[r²SCAN on r²SCAN+rVV10 geometries] adsorbate-free Ir (111) facet, surface Ir atom (bonded to 9 Ir, and to Cl of the adsorbate; level with the adsorbate-free surface's top heavy atom; one of 3 alike) beside reacted SiCl2 (split into ClSi (on Ir) and Cl (on Ir)), coverage 0.98 per nm² (remark: other products may be lower): net Bader charge of the iridium atom in the ground state = 0.05 e, q_Bader(Ir) with the core hole (hole charge included) = -0.11 e, initial-state ΔBE(Ir 4f7/2) range across like atoms (max − min) = 0.07 eV